MoSi2N4 on HfSeS by r2SCAN+rVV10 => interlayer binding energy 16.8 meV Å⁻², d_interlayer 3.29 Å, interfacial dipole shift -0.0932 eV
MoSeS/W0.5Mo0.5Se2 heterobilayer by r2SCAN+rVV10 => interlayer binding energy 17.5 meV Å⁻², d_interlayer 3.46 Å, interfacial dipole shift 0.0632 eV
ZrSeS/W0.25Mo0.75Se2 heterobilayer by r2SCAN+rVV10 => interlayer binding energy 15.6 meV Å⁻², d_interlayer 3.40 Å, interfacial dipole shift 0.0851 eV
W0.5Mo0.5Te2/MoS2 heterobilayer by r2SCAN+rVV10 => interlayer binding energy 17.6 meV Å⁻², d_interlayer 3.63 Å, interfacial dipole shift -0.111 eV
BiTeI/PbI2 heterobilayer by r2SCAN+rVV10 => interlayer binding energy 8.90 meV Å⁻², d_interlayer 3.75 Å, interfacial dipole shift 0.0263 eV
PtSe2/Cu2WS4 heterobilayer by r2SCAN+rVV10 => interlayer binding energy 13.7 meV Å⁻², d_interlayer 3.27 Å, interfacial dipole shift -0.00142 eV
WSeTe/PtS2 heterobilayer by r2SCAN+rVV10 => interlayer binding energy 16.2 meV Å⁻², d_interlayer 3.64 Å, interfacial dipole shift -0.182 eV
WSi2N4/PbFI heterobilayer by r2SCAN+rVV10 => interlayer binding energy 14.3 meV Å⁻², d_interlayer 3.56 Å, interfacial dipole shift -0.00578 eV
PtTeSe/ZrS2 heterobilayer by r2SCAN+rVV10 => interlayer binding energy 14.5 meV Å⁻², d_interlayer 3.31 Å, interfacial dipole shift -0.0644 eV
PtS2/W0.25Mo0.75Te2 heterobilayer by r2SCAN+rVV10 => interlayer binding energy 15.9 meV Å⁻², d_interlayer 3.60 Å, interfacial dipole shift 0.155 eV
SnSb2Te4/In2Se3-oct heterobilayer by r2SCAN+rVV10 (remark: unreliable, as it has next to no gap) => interlayer binding energy 14.3 meV Å⁻², d_interlayer 3.52 Å, interfacial dipole shift -0.235 eV
CdBr2/In2Se3-down heterobilayer by r2SCAN+rVV10 => interlayer binding energy 10.2 meV Å⁻², d_interlayer 3.55 Å, interfacial dipole shift -0.0264 eV
PbO/SbI3 heterobilayer by r2SCAN+rVV10 => interlayer binding energy 9.73 meV Å⁻², d_interlayer 3.77 Å, interfacial dipole shift -0.120 eV
HfSeS/MoSe2 heterobilayer by r2SCAN+rVV10 => interlayer binding energy 15.4 meV Å⁻², d_interlayer 3.43 Å, interfacial dipole shift 0.0320 eV
Ca(OH)2 on GaS by r2SCAN+rVV10 => interlayer binding energy 11.6 meV Å⁻², d_interlayer 2.41 Å, interfacial dipole shift -0.0977 eV
WSeS on Sb2Te3 by r2SCAN+rVV10 => interlayer binding energy 15.7 meV Å⁻², d_interlayer 3.51 Å, interfacial dipole shift 0.0517 eV
MoO3/SnS2 heterobilayer by r2SCAN+rVV10 => interlayer binding energy 8.59 meV Å⁻², d_interlayer 3.04 Å, interfacial dipole shift -0.0859 eV
WS2/PdS2 heterobilayer by r2SCAN+rVV10 => interlayer binding energy 16.6 meV Å⁻², d_interlayer 3.24 Å, interfacial dipole shift 0.0383 eV
BiOCl on Mo0.5W0.5S2 by r2SCAN+rVV10 => interlayer binding energy 14.1 meV Å⁻², d_interlayer 3.32 Å, interfacial dipole shift -0.0610 eV
HfSeS/SnS heterobilayer by r2SCAN+rVV10 => interlayer binding energy 16.6 meV Å⁻², d_interlayer 3.28 Å, interfacial dipole shift 0.225 eV
MoO3/MoTe2 heterobilayer by r2SCAN+rVV10 (remark: unreliable, as it has next to no gap) => interlayer binding energy 14.0 meV Å⁻², d_interlayer 3.12 Å
MgAl2S4/GeBi2Te4 heterobilayer by r2SCAN+rVV10 => interlayer binding energy 12.8 meV Å⁻², d_interlayer 3.53 Å, interfacial dipole shift -0.138 eV
arsenene/HgI2 heterobilayer by r2SCAN+rVV10 => interlayer binding energy 9.72 meV Å⁻², d_interlayer 3.64 Å, interfacial dipole shift -0.0347 eV
PbI2 on BiOBr by r2SCAN+rVV10 => interlayer binding energy 9.21 meV Å⁻², d_interlayer 3.60 Å, interfacial dipole shift 0.00164 eV
SnO/HfS3 heterobilayer by r2SCAN+rVV10 => interlayer binding energy 13.0 meV Å⁻², d_interlayer 3.74 Å, interfacial dipole shift -0.00499 eV
HfS2/SnSe2 heterobilayer by r2SCAN+rVV10 => interlayer binding energy 13.2 meV Å⁻², d_interlayer 3.41 Å, interfacial dipole shift 0.0470 eV
MoSi2N4/Sb2Te2Se heterobilayer by r2SCAN+rVV10 => interlayer binding energy 16.2 meV Å⁻², d_interlayer 3.52 Å, interfacial dipole shift -0.143 eV
PtSe2/HfNBr heterobilayer by r2SCAN+rVV10 => interlayer binding energy 13.6 meV Å⁻², d_interlayer 3.54 Å, interfacial dipole shift 0.111 eV
MoTe2/HfNBr heterobilayer by r2SCAN+rVV10 => interlayer binding energy 15.1 meV Å⁻², d_interlayer 3.71 Å, interfacial dipole shift 0.0999 eV
SnS2/MoS2 heterobilayer by r2SCAN+rVV10 => interlayer binding energy 14.9 meV Å⁻², d_interlayer 3.42 Å, interfacial dipole shift -0.0369 eV
MoSeTe/PtTeS heterobilayer by r2SCAN+rVV10 (remark: unreliable, as it has next to no gap) => interlayer binding energy 17.4 meV Å⁻², d_interlayer 3.51 Å, interfacial dipole shift -0.485 eV
GaS/HgI2 heterobilayer by r2SCAN+rVV10 => interlayer binding energy 9.39 meV Å⁻², d_interlayer 3.59 Å, interfacial dipole shift -0.0352 eV